DFT results

We ran PET-MAD-S 1.6 (machine-learned potential) on anti-CdI2-type Ti₂O and found that its volume is 12.1 Å³ per atom. We ran MACE-MPA-0+D3(BJ) (machine-learned potential) on orthorhombic SnHfGe₂O₈ (Cmm2) and found that its volume is 10.9 Å³ per atom. When trigonal AgCo₂Rh (P3m1) is calculated with PBE, the volume is 13.6 Å³ per atom. When AlSc4N5 (I4/m) is calculated with PBEsol, the volume is 10.6 Å³ per atom. We ran PBE on Nd12Fe2Cd2In (I4/mmm) and found that its volume is 30.0 Å³ per atom. When monoclinic Zn₂CdMg₂O₅ (Cm) (ordered R3m structure with 40% unlike-atom pairs) is calculated with SevenNet-l3i5 (machine-learned potential), the volume is 13.2 Å³ per atom. We ran PBE+D3(BJ) on monoclinic TiWRe₂Te₈ (Pm) (under 1 GPa) and found that its volume is 23.7 Å³ per atom. When tetragonal MgLiH₂ (P4/mmm) (under 10 GPa) is calculated with r2SCAN+D3(BJ), the volume is 9.5 Å³ per atom.